Formula	Symmetry	Case	Method	Remark	Result
ScWC	Imma, no. 74	-	PBEsol	-	formation energy per atom -0.32 eV per atom
Ni$_2$Ge (dinickel germanide)	P6$_3$/mmc, no. 194	(11-20) surface, NSP calculation	r2SCAN	-	surface energy 1.44 J/m^2
Rb2MoO4	Fd-3m	-	HSE06	-	theoretical band gap 6.12 eV
TaW2	P-3m1	(10-10) surface	r2SCAN	-	surface energy 3.62 J/m^2
EuAg7ZnIn7Te12Se4	P1	-	r2SCAN+rVV10	-	formation energy per atom -0.45 eV per atom
HfTiMoO7	P21/m	-	r2SCAN+rVV10	-	magnetization M 0.00 μ_B/atom
LaSi$_2$N$_3$Cl$_2$	R32, no. 155	-	r2SCAN	-	formation energy per atom -1.46 eV per atom
Sc$_3$Ti$_3$C$_5$	Cm, no. 8	-	r2SCAN	-	crystallographic density D$_x$ 4.04 g/cm3; formation energy with respect to competing phases 43 meV atom⁻¹; E$_{coh}$ per atom 6.61 eV per atom; DOS at the Fermi level 0.13 per eV per atom
PdGaF$_7$	P-1, no. 2	(001) surface	r2SCAN+rVV10	-	ionization energy (IE) calculated with a semilocal XC functional 10.52 eV; semilocal EA 9.11 eV
WSi$_2$N$_4$	P6$_3$/mmc, no. 194	-	r2SCANh	-	V/N 10.4 Å³/atom
KZr$_5$N$_5$	P4/nmm, no. 129	-	r2SCAN+rVV10	-	magnetization M 0.00 μ_B/atom
delta-Ni$_2$Al$_3$	-	He at an interstitial site	r2SCAN	in a cell of 15 atoms	binding energy of a single interstitial He atom -1.69 eV; relaxation volume of one He interstitial 3.6 Å^3
Ca$_5$V$_2$O$_{10}$	P2$_1$/c, no. 14	(100) surface, alternative termination	r2SCAN+U	may be polar	surface energy 1.29 J/m^2
TaMnFeSi	F-43m	-	HSE06	-	theoretical E$_g$^dir 1.74 eV; theoretical E$_{gap}$ with SO coupling 1.20 eV
Ga$_{11}$N$_{11}$HF	Pmn2$_1$, no. 31	(010) surface	r2SCAN+rVV10	-	ionization energy (IE) calculated with a semilocal XC functional 7.99 eV; semilocal EA 5.42 eV
CuMg$_7$Zn$_8$Be$_{15}$AlTe$_{32}$	P-42m, no. 111	-	r2SCAN	-	V/N 26.6 Å³/atom
L12 TaCo3	Pm-3m	-	r2SCAN	-	formation energy per atom -0.08 eV per atom
Co$_4$Ni$_4$PtAl	Cmmm, no. 65	-	r2SCAN	-	formation energy with respect to competing phases 42 meV atom⁻¹
SrCu$_{15}$ZnGa$_8$Al$_7$Te$_{32}$	P1, no. 1	-	HSEsol	-	formation energy per atom -0.46 eV per atom
YScRh2Te2	P-4m2	-	r2SCAN+rVV10	-	magnetization M 0.00 μ_B/atom
ScNbBi$_2$	Pmma, no. 51	-	r2SCAN+rVV10	-	magnetization M 0.00 μ_B/atom
Ba$_2$PdGaSi$_2$	Pmm2, no. 25	-	RPBE	-	ΔE_CO* (RPBE) -1.09 eV
D0a Cu$_3$Al	-	-	r2SCAN+rVV10	-	bulk modulus B$_0$ 157 GPa
PbAl4O8	C2/m	-	HSE06	-	theoretical band gap 3.78 eV
MnFeVSb$_2$(PO$_4$)$_6$	P1, no. 1	-	r2SCAN+U	the magnetic order is undecided	magnetization M 0.29 μ_B/atom
ordered Cs$_2$Li$_2$CuGaSe$_{2.5}$S$_{1.5}$	C2, no. 5	-	r2SCAN	-	formation energy per atom -1.19 eV per atom
Sr$_2$TaN$_3$	C2/c, no. 15	-	r2SCAN+rVV10	-	crystallographic density D$_x$ 6.28 g/cm3; formation energy with respect to competing phases -140 meV atom⁻¹; E$_{coh}$ per atom 5.82 eV per atom
LuCuO$_3$	Pnma, no. 62	-	r2SCAN+U+rVV10	-	magnetization M 0.00 μ_B/atom
KTaSi$_2$O$_7$	P4bm, no. 100	H at an interstitial site	r2SCAN, against HSE06's band edges	-	defect donor level below the conduction band edge 1.48 eV; distance of the deepest charge transition level from the closer band edge 1.48 eV; formation energy of H_i⁺ at the VBM relative to H$_2$ gas -2.73 eV
Ba3Al4Sb2Si4O22	P-3	-	r2SCAN	-	bulk modulus B$_0$ 90 GPa
HgZn$_2$Te$_3$	Cc, no. 9	-	r2SCAN+rVV10	-	theoretical E$_g$^dir 0.97 eV
Co3NiAl2Si4	P3m1	-	r2SCAN	-	formation energy per atom -0.47 eV per atom